DFT results

Crystal; Space group; Case; Theory; Average volume per atom [Å^3/atom]
Rh₂FeTe₄; P1̄, triclinic; -; PET-OMat-S (machine-learned potential); 22.6
vacancy-ordered double perovskite Rb2TeBr6; Fm-3m; -; LDA; 31.5
MgK2SnS4; P-42m; -; SevenNet-l3i5 (machine-learned potential); 31.3
VZrO₄; P2/c, monoclinic; spins ferromagnetic; PBEsol; 10.3
Fe5PtPd3Ni; P4mm; -; SevenNet-l3i5 (machine-learned potential); 13.6
In4NPBi2; P3m1; at 8 GPa; PET-OMAD-S (machine-learned potential); 22.0
beta-KrF₂; P4₂/mnm, tetragonal; at 8 GPa; rVV10; 16.0
Sn₆Ge₇Pb₃; Pm, monoclinic; -; PBEsol; 30.4